Calculated properties

[HSE06 on r2SCAN geometries] AlAs (aluminium arsenide) [F-43m], arsenic on the aluminum sublattice at the Al-core 90° Shockley partial dislocation, Burgers vector 1/6⟨112⟩, line along ⟨110⟩, glide plane (111), core structure: glide set, with the double-period reconstruction, one defect per 16.1 Å of line (remark: the same calculation in r2SCAN missed its lab check in Si): E_b to the dislocation (q = 0, E_b > 0 attractive) = 1.54 eV
[harmonic transition-state theory on r2SCAN+rVV10//rev-vdW-DF2] surface reaction MoCl5_ads → MoCl4_ads + Cl_ads on Mo(321) with 10.8 × 10¹⁴ cm⁻² of preadsorbed NH, 1.11 nm² cell (remark: the same calculation in rev-vdW-DF2 missed its lab check on clean surfaces' barriers; the saddle has no imaginary mode on a rigid slab; the layer rearranges into a higher form than its reference, and a lower one may exist; may be too fast, as any rise to the separated fragments isn't counted): log10 of the reactive sticking probability at 300 °C, assuming no blocking by the layer = 0.0
[HSE06 hybrid DFT] α-aluminum(III) oxide, Re dopant on an Al site, in its lowest form at each charge (remark: the supercell may bias an open shell's anisotropy; not checked against measurements): biaxial strain coefficient of the formation energy, (001) plane, tensile strain positive, charge state q = 0 = -216 meV/%, minimum ∂E_form/∂ε over orientations, uniaxial tension along [100] with lateral relaxation, charge state 0 = -82 meV/%, strain derivative of the defect formation energy for uniaxial stress along [100] (tensile strain positive), charge state 0, maximum over defect orientations = -66 meV/%
[rev-vdW-DF2] single Fe adatom on 1L-WS2, unreacted with the surface (remark: the same calculation in r2SCAN+rVV10 missed its lab check): −E_ads, relative to the free atom (positive for stable adsorption) = 1.95 eV
[r2SCAN on HSE06 geometries] tetragonal SrTiO3 [I4/mcm], Ru on Ti's site, charge +2, spin 1, about C1 symmetry, nucleus: O with 1 Ru at 1.91 Å, 1 Ti at 2.09 Å and 3 Sr at 2.75 to 2.79 Å, 1.91 Å from the atom with the most spin (remark: some of the distortion may be the host's own): C_Q(¹⁷O) = -4.69 MHz, local spin population from Voronoi analysis = 0.184 electrons
[r2SCAN+rVV10] (2×1) Si(100) with one fluorine atom chemisorbed on each atom of the surface dimers, etch step (*O)(*Si)(*SiF)SiF + F2(g) → (*O)(*Si)SiF2 + *SiF2 (F2 breaking the Si-Si dimer bond; O inserted in one of its back bonds), 1.18 nm² cell (remark: its k-points omit Γ, so the gap may be too wide): slab HOMO energy vs. vacuum before the reaction step = -6.86 eV, E_LUMO − E_vac of the slab before reaction = -5.21 eV, slab HOMO energy vs. vacuum after reaction, with any gas-phase product removed = -6.85 eV, lowest unoccupied eigenvalue of the reacted slab, referenced to the vacuum level, with no gas-phase products present = -5.22 eV
[HSE06 on r2SCAN geometries] non-crystalline In-Zn oxide of metal composition In:Zn = 1:1, O atom (bonded to 2 In and 1 Zn at 1.98 to 2.11 Å), defect-free, quenched sample 7 (remark: such values missed their lab check; a learned potential made the glass): ¹⁷O quadrupolar coupling constant C_Q = 5.58 MHz
[PW6B95-D3(BJ)//ωB97X-D3(BJ)] product complex of the gas-phase protolysis WH2Cp2 + CH3SH → WH2(CH3S)Cp + CpH, singlet (remark: not checked against measurements): enthalpy minus the summed enthalpies of the isolated reactants, all at 298 K = 20.9 kJ/mol
[r2SCAN ΔSCF on HSE06 geometries] Al2O3 on (0001) GaN, O atom (bonded to 3 Al at 1.81 to 1.95 Å; 2.6 Å from the defect's centre; 3.1 Å into the amorphous Al2O3 from the interface at the Ga face (0001) of GaN) at an O vacancy (charge 0; 1.1 Å into the amorphous Al2O3 from the interface at the Ga face (0001) of GaN) in a stack (remark: atoms' shifts narrowly missed their lab check; one small model of the interface; the glass has partly ordered): O 1s core-level shift relative to the same atom in the defect-free structure = 0.09 eV
[r2SCAN-D4/SMD//B3LYP-D4] F⁻-induced Si–C bond scission in Si(OH)3–CH3 (low-k SiCOH cluster model) in aqueous solution, 1 further explicit water, etchant at 1 mol/L, associative path (remark: this method missed its lab check; with so few waters the separated reactants lie too high, so the etchant seems too reactive): ΔG of the reactant complex vs. separated reactants (25 °C) = -18.6 kJ/mol, G(TS1) − G(separated reactants) for Si–F formation at 25 °C = 13.2 kJ/mol, G_rel of the intermediate (adduct, 25 °C, separated reactants as reference) = 7.3 kJ/mol, Gibbs free energy change from the separate reactants to transition state 2 (Si–C bond rupture with 2 H transfers) at 25 °C = 111.6 kJ/mol, G_rel of the product complex (25 °C, reference: infinitely separated reactants) = -99.0 kJ/mol
[PBEsol ΔSCF on r2SCAN geometries] TiN(001)/m-HfO2(010)/TiN(001) stack with 7.5 extra O atoms per nm², Hf atom (bonded to 6 O at 1.94 to 2.23 Å; 2.9 Å from the defect's centre; 3.0 Å into the monoclinic HfO2(010) from the electrode's outer plane) at H on O's site (2.0 Å into the monoclinic HfO2(010) from the electrode's outer plane) in a stack (remark: atoms' shifts narrowly missed their lab check; one small model of the interface; includes a wider rearrangement of the stack; atoms move off their sites; the frozen core made Hf's shifts 21% too large in test molecules): Hf 4f core-level shift relative to the same atom in the defect-free structure = 0.02 eV, initial-state Hf 4f binding energy shift relative to the same atom in the defect-free structure = 0.05 eV, core-hole screening contribution to the Hf 4f shift with respect to the same atom in the absence of the defect = -0.03 eV
[B2GP-PLYP-D3(BJ)//ωB97X-D3(BJ)] gaseous LaCl3(CO), name: carbonyltrichlorolanthanum (remark: not checked against measurements): vertical IP = 10.83 eV, adiabatic ionisation energy = 9.99 eV, vertical electron affinity = 0.58 eV, EA_adiab = 1.76 eV, vertical detachment energy of the anion = 2.46 eV
[HSE06 hybrid DFT] alpha-quartz silicon(IV) oxide [P3221], complex of a Ge dopant on a Si site and an O monovacancy, in its lowest form at each charge (remark: not checked against measurements): Ω_rel at q = 0 = -8.9 Å^3, biaxial strain coefficient of the formation energy, (001) plane, tensile strain positive, charge state q = 0 = 33 meV/%, minimum ∂E_form/∂ε over orientations, uniaxial tension along [100] with lateral relaxation, charge state 0 = 2 meV/%, strain derivative of the defect formation energy for uniaxial stress along [100] (tensile strain positive), charge state 0, maximum over defect orientations = 41 meV/%
[r2SCAN with HSE06 band edges] cubic boron monophosphide, Pd interstitial defect, with the pure elements as reservoirs (remark: a lower state may be missing; not checked against measurements): E_form (E_F at midgap) = 5.72 eV, thermodynamically stable charge state at E_F = E_VBM + E_g/2 = 0.00 e
[r2SCAN meta-GGA] Mo2C (molybdenum hemicarbide) [Pbcn], diffusion of interstitial Au, axes a < c < b: Q_Bader(Au), lowest-energy state = -1.12 e, m_Au, lowest-energy state = 0 Bohr magnetons, ΔV_rel (ground state) = 22.9 Å^3, shortest Au–Mo interatomic distance in the most stable configuration = 2.39 Å
[HSE06 hybrid DFT] N vacancy in the interfacial region of pseudomorphic Al0.5Ga0.5N on GaN(0001), 1.0 Å into the Al0.5Ga0.5N from interface 1, the Ga face, (0001), of GaN against Al0.5Ga0.5N, at a site bonded to 1 Al + 3 Ga (remark: one site in one model; one charge is only metastable; this method missed its lab check): trap energy E_T − E_v in GaN band-edge reference, vertical transition 0 → -1 = 4.01 eV, ionic relaxation energy in charge state 0 after a vertical transition from charge state -1 = 0.77 eV
[r2SCAN on HSE06 geometries] β-Si3N4 [P63/m], Ag on Si's site, charge -2, spin 1/2, about Cs symmetry, nucleus: N with 2 Si at 1.65 Å and 1 Ag at 2.05 Å, 2.05 Å from the atom with the most spin: ¹⁴N nuclear quadrupole coupling constant = -1.86 MHz, local spin population from Voronoi analysis = 0.100 electrons
[rev-vdW-DF2 with HSE06 band edges] ordered AlSb0.5As0.5 [P-4m2], S dopant on a Sb site, an ordered alloy, with the pure elements as reservoirs (remark: not checked against measurements): E_form (E_F at midgap) = -1.38 eV, thermodynamically stable charge state at E_F = E_VBM + E_g/2 = 1 e
[r2SCAN meta-GGA] non-crystalline In-Ga oxide of metal composition In:Ga = 3:1, O atom (bonded to 4 In; 2.79 Å from the defect) at an O vacancy holding one H (charge +1; as H on metal; the missing O was bonded to 3 In and 1 Ga; nearest metals In at 2.0 Å, In at 2.4 Å, Ga at 2.5 Å, In at 2.6 Å and In at 2.8 Å) (remark: not checked against measurements; a learned potential made the glass; includes a lasting rearrangement of the glass; without the cell's charged background, about 0.2 eV higher per unit of positive charge; with the core hole its sign may differ): initial-state O 1s core-level shift (CLS) from the mean O binding energy in the defect-free film = 0.22 eV, initial-state ΔBE(O 1s) vs. the same atom without the defect = -0.05 eV
[r2SCAN meta-GGA] ferroelectric orthorhombic ZrO2 (space group Pca21) with 6.25% of the anion sites occupied by S, stress-free, Zr32O60S4 cell, lowest unconstrained path found for polarization reversal in 32 formula units (remark: not checked against measurements): energy barrier to polarisation reversal, ΔE_b = 24.0 meV per formula unit
[r2SCAN-D4//ωB97X-D3(BJ)] gas-phase dissociation VCl3(NHtBu) → VCl3 + NHtBu (remark: not checked against measurements): D_0 = 3.13 eV
[HSE06-D3(BJ)//r2SCAN+rVV10] clean GaP(110) surface, reaction Sb(CH3)3(g) → Sb(CH3)2* + CH3* (dissociative adsorption; Sb(CH3)2 goes to the P atom and CH3 to the Ga atom) at two bonded surface atoms (bare Ga and bare P), 1.25 nm² cell (remark: its k-points omit Γ, so the gap may be too wide): computed HOMO–LUMO gap of the thin slab before reaction (including surface states) = 2.34 eV, slab HOMO energy vs. vacuum before reaction = -6.03 eV, vacuum-referenced LUMO level of the slab prior to the reaction = -3.69 eV, computed gap between the highest occupied and lowest unoccupied levels of the thin slab at the transition state (surface states included) = 1.83 eV, computed electronic gap of the thin slab model with its surface states after reaction and before any product desorbs = 2.35 eV
[HSE06 hybrid DFT] WO3 (tungstia) [P21/c], N dopant on an O site, on the 4e site with 2 W neighbours at a mean 1.97 Å (remark: a charge may not be stable; the carriers may be the host's own; not checked against measurements): highest thermodynamically stable charge state = 7 e
[r2SCAN molecular dynamics] self-standing graphene sheet, one impact of a neutral 50 eV Ar atom, incident along the normal, aimed at a point 0.1 Å from the middle of the widest gap between the top atoms, on a line that passes 1.32 Å from C at the top and 1.36 Å from C at the top, slab at 0 K, depths below the host's highest atom, negative above it (remark: one trajectory, not a mean): projectile depth in the 0.8 fs snapshot = -3.17 Å, projectile depth in the 5 fs snapshot = -2.52 Å, projectile depth in the 9.3 fs snapshot = -1.87 Å, projectile depth in the 13.8 fs snapshot = -1.23 Å, projectile depth in the 16 fs snapshot = -0.98 Å, projectile depth in the 21.4 fs snapshot = -0.49 Å